WAlO4 [Cmmm], +1.5% uniaxial strain along [010] / r2SCAN+SOC / DOS within ~0.2 eV of E_F 0.172 states/eV per atom
niobium monosulfide [P-6m2], +2.25% (0001) biaxial strain, out-of-plane dimension fixed / SG4 / DOS within ~0.2 eV of E_F 0.636 states/eV per atom / mean Fermi speed 5.564 10⁵ m/s / elastic strain energy 18.64 meV per atom / mean in-plane normal stress in the tension-positive convention 8.716 GPa
Sn2Se3Te [P3m1] / rev-vdW-DF2 / DOS within ~0.2 eV of E_F 0.524 states/eV per atom
TaVCo4Mo2 [P-4m2] / r²SCAN / DOS within ~0.2 eV of E_F 1.190 states/eV per atom
Au6ZnGa [P-6m2] / SOGGA11 / DOS within ~0.2 eV of E_F 0.318 states/eV per atom
UFeGa5 [P4/mmm] / PBEsol / DOS within ~0.2 eV of E_F 0.873 states/eV per atom / spin polarization near E_F 1.98 % / largest single-site spin moment (m_max) 1.184 μ_B
Y2Pt2Co [Immm], at a pressure of 15 GPa / r²SCAN / DOS within ~0.2 eV of E_F 0.742 states/eV per atom
Co2BiO6 [P-31m] / r2SCAN-L / DOS within ~0.2 eV of E_F 0.585 states/eV per atom / spin polarization near E_F -67.10 % / largest single-site spin moment (m_max) 0.413 μ_B